formula  symmetry  theory  mean distance from Si to its 6 nearest neighbours [Å]  mean distance from Sn to its 6 nearest neighbours [Å]
ordered MgSn0.5Si0.5O3  C2/m, #12  GGA-PBEsol  1.845  2.061